compound & case & theory & remark & lowest harmonic frequency in the band [cm-1] & harmonic vibrational frequency of the band's highest mode [cm-1] \\
\hline
α-cristobalite SiO$_{2}$(101) surface with 4.9 single silanol groups per nm² & band of the La-O stretch of O bonded to Hf and La (mixed with the skeletal bend at Hf bonded to three N and O; 2 modes per cell) at the reacting site after the step La-O-H* + Hf(NMe2)4 → La-O-Hf(NMe2)3* + HNMe2 (earlier: LaCp3 binds at O-H and loses Cp as CpH, then H2O replaces the grafted group's Cp with OH, releasing CpH (twice)), simulation cell of 1.6 nm² & r2SCAN+rVV10 & such values missed their lab check in r2SCAN+rVV10; other bonds also changed, which the equation doesn't show; the product may have lower forms; less sure, as it couples to atoms that were held & 431 & 437 \\